Calculated properties

1. Zn<sub>2</sub>Au<sub>3</sub>AgMg<sub>2</sub>Ca<sub>2</sub> (#5): r2SCAN average distance from Au to its 5 nearest neighbors 2.696 angstrom, average distance from Ag to its 5 nearest neighbors 2.711 angstrom